Simulation summary

* clean (010) face of orthorhombic NiSi (Pnma, shortest axis b), surface Ni atom (bonded to 5 Si, and to Zn of the adsorbate; 0.1 Å below the adsorbate-free surface's top heavy atom) beside intact adsorbed ZnEt2, coverage 0.44 per nm²: PBEsol ΔSCF on r²SCAN+rVV10 geometries (remark: its lab check passed, but had no case like this; the thin slab distorts; the surface is metastable, as it has a lower form; at best metastable, as a reacted form is lower) Ni 2p3/2 binding energy shift relative to the substrate peak -0.70 eV
* clean Rh(111), Ni atom (in C3NiO3; bonded to 3 C, and to 3 Rh of the surface) of the adsorbed product of the step Ni(CO)4 → Ni(CO)3* + CO*, coverage 1.01 per nm²: PBEsol ΔSCF on r²SCAN+rVV10 geometries (remark: not checked against measurements; the product may have lower forms; less sure for a transition metal in a compound) work-function-corrected Ni 2p3/2 binding energy shift vs. Ni with 4 bonded C neighbours in Ni(CO)4 vapour (Φ of the adsorbate-free surface added) -3.44 eV